Formula; Symmetry; Case; Theory; E_vac − EF [eV]
Ta4W; -; film, in (100) orientation,, approximately 7 Å thick, {210} in cubic notation, with molybdenum replacing the outermost tantalum; WC; 4.18
AgCu3Ni2Sn2; R-3m; (11-20) surface, 10.7 Å film; GGA-PBEsol; 4.63
MgYPd2; P4/mmm; (110) surface, 4.8 Å film; HSE06; 3.27
SrIr2SnSb; P4/nmm; (100)-oriented surface, 4.4 Å slab; HSE06; 3.72
La5CoAu2; Pbam; (100) surface, 13.5 Å film; HISS; 2.62
Zr3RuRh2; P-3m1; (10-10)-oriented surface, 4.0 Å slab; r2SCAN+rVV10+SOC; 3.58
BaGeAs; P-6m2; (11-20)-oriented surface, 13.7 Å slab; LDA; 3.50
NbPd8; -; film, in (100) orientation,, slab thickness ca. 8 Å, Miller indices {110} referred to the underlying cubic lattice; HSE06; 4.70